Compound & Symmetry & Theory & Static index of refraction (electronic only) & Electronic contribution to the dielectric constant & Index of refraction at 589 nm & Long-wavelength birefringence & Optical anisotropy Δn (589 nm) & Abbe number V$_{d}$ \\
\hline
BeBaCl$_{4}$ & Pnna & r²SCAN+rVV10 shifted to the HSE06 gap & 1.71 & 2.92 & 1.73 & 0.017 & 0.018 & 52 \\